Computed values

Compound	System	Method	Remark	Result
the reaction CH3CH2CHC* → CH2CH2CHC* + H* on Rh(211)	-	r2SCAN+rVV10//rev-vdW-DF2	not checked against measurements; the slab's lower magnetic state isn't used	reaction energy with each species adsorbed separately -0.17 eV
CH3CH(CH2)CH3 transfer from Al(CH3CH(CH2)CH3)3Cl* to Ir(CO)3* forming Al(CH3CH(CH2)CH3)2Cl* and Ir(CH3CH(CH2)CH3)(CO)3* on Al/Ir-terminated IrAl(110)	-	rev-vdW-DF2	this method puts whole depositions too far uphill; a bond is so stretched that an adsorbate may be little more than its pieces; an adsorbate has partly split	reaction energy with each species adsorbed separately -1.21 eV
the reaction SiFI* → SiF* + I* on Co/Si-terminated CoSi(100)	-	optB88-vdW//rev-vdW-DF2	not checked against measurements	reaction energy with each species adsorbed separately 0.23 eV
bare Ru(0001)	reaction Ru(EtCp)2 → C14H17Ru* + H* (by C-H scission; Ru(EtCp)2 = bis(ethylcyclopentadienyl)ruthenium) at a full inhibitor layer of HCOOH (bound by HCOOH → CHO2* + ½ H2; 7.6 per nm²), less one molecule per cell,, 1.57 nm² cell	r2SCAN+rVV10	not checked against measurements	reaction energy with the products still adsorbed, referenced to the separated reactants 0.45 eV
SiBr2Cl2(ads) → SiBrCl2(ads) + Br(ads) on Si-terminated Mo5Si3(110)	-	RPBE//rev-vdW-DF2	not checked against measurements	reaction energy with each species adsorbed separately -1.12 eV
amorphous SiO2 with 4.1 OH per nm²	reaction Ru(dmbd)(CO)3 → Ru(dmbd)(CO)2* + CO (Ru(dmbd)(CO)3 = tricarbonyl(2,3-dimethylbutadiene)ruthenium) at a full inhibitor layer of butylphosphonic acid (bound by BuPO3H2 + OH* → PC4H10O3* + H2O; 3.4 per nm²), less one molecule per cell,, 1.45 nm² cell	HSE06-D3(BJ)//r2SCAN+rVV10	not checked against measurements; a spectator ligand has slipped on or left its metal; one patch of a glass that a learned potential made; the slab has a lower form	ΔEr for non-interacting reactants going to non-interacting products 1.70 eV
otherwise clean 2×1-reconstructed Ge(001) with the first atom's dimer partner replaced by one Sn atom	reaction H* + H* → H2(g) (recombinative desorption) at neighbouring atoms of two dimers in one row (Ge-H and Ge-H), cell cross-section 2.56 nm² parallel to the surface	rev-vdW-DF2//r2SCAN+rVV10	not checked against measurements	reaction energy to the separated products 0.66 eV; E_rxn, adsorbed final state, no desorption 0.60 eV; ΔE_des of the gaseous product 0.06 eV
reaction AlH(N(CH3)2)2* → Al(N(CH3)2)2* + H* on Al-terminated θ-CuAl2(001)	-	optB88-vdW//rev-vdW-DF2	this method puts whole depositions too far uphill	reaction energy with each species adsorbed separately 0.35 eV